Simulation summary

* (101) face of α-cristobalite (SiO2) bearing 4.9 single silanols (≡Si–OH) per square nanometre, reaction O-Zr(NMe2)3* + H2S → O-Zr(NMe2)2(SH)* + HNMe2 (co-reactant's ligand exchange; following O-H* + Zr(NMe2)4 → O-Zr(NMe2)3* + HNMe2; the grafted Zr is bonded to one O and one OH of the surface), cell area 1.63 nm²: r2SCAN+rVV10 (remark: this method missed its lab check on barriers; the starting surface has a lower form) activation energy from the adsorbed state 0.19 eV, energy of the transition state with respect to the infinitely separated reactants -0.31 eV, reverse barrier from the adsorbed products 0.85 eV, overall E_a (max. rise from any state to a later state, incl. desorption) 1.01 eV
* germanium (100)-(2×1) surface, dimer dangling bonds each saturated by one H, reaction Ge-H* + GaMe3 → Ge-Me* + GaHMe2 (ligand's swap with surface hydrogen), 1.28 nm² supercell: r2SCAN+rVV10 (remark: not checked against measurements) activation energy from the adsorbed state 1.16 eV, TS energy vs. separated reactants 0.63 eV, reverse barrier from the adsorbed products 1.12 eV, effective energy barrier including the desorption step (largest climb from any state to any later state) 1.16 eV
* β-Si3N4(0001) with a NH2 coverage of 6.0 nm⁻² and a NH coverage of 6.0 nm⁻², etch step (*N)2Si(OH)2 + H3PO4(g) → (*N)Si(OH)2(OPO(OH)2)···*NH (H3PO4 adding across the Si-N back bond; once the site has reacted with 1 H2O; the site also has a dative bond to *NH2), 1.50 nm² supercell: rev-vdW-DF2//r2SCAN+rVV10 (remark: r2SCAN+rVV10 missed its lab check on barriers; a higher saddle may lie on the way) activation energy from the adsorbed state 0.86 eV, E_TS relative to the separated reactants -0.55 eV, energy barrier of the back reaction from an intermediate 0.36 eV, max_(i<j) (E_j − E_i) along the reaction path 0.86 eV